DFT results

Compound	Space group	System	Functional	Remark	Result	experimental value
bismuth magnesium oxide (Bi2Mg4O9)	P-3c1	interstitial O	HSE06	-	(+1/+2) defect level above the top of the valence band 0.24 eV; (+1/+2) defect level below the bottom of the conduction band 2.60 eV; (0/+1) defect level above the top of the valence band 1.21 eV; (0/+1) defect level below the bottom of the conduction band 1.64 eV	-
wurtzite aluminum antimonide	-	(11-20) facet, outermost layer AlSb, subsurface AlSb, from the bulk band edges	HSE06	-	electron affinity χ 3.39 eV	AlSb (cubic, F-43m): electron affinity 3.6 eV
Cu2UO2(PO4)2	C2/m	(001) surface, ending in half a plane of Cu over O, from the bulk band edges	HSE06	-	electron affinity χ 4.25 eV	-
niobium oxytrifluoride	Cmcm	substitutional S impurity at the F site, site 8g at 0.22 0.29 0.25	r2SCAN+rVV10 with HSE06 band edges	further charges may be stable	(+2/+3) defect level above the top of the valence band 3.03 eV; (+2/+3) defect level below the bottom of the conduction band 1.01 eV; (0/+2) defect level above the top of the valence band 3.12 eV; (0/+2) defect level below the bottom of the conduction band 0.92 eV; (-1/0) defect level above the top of the valence band 3.19 eV; (-1/0) defect level below the bottom of the conduction band 0.86 eV	-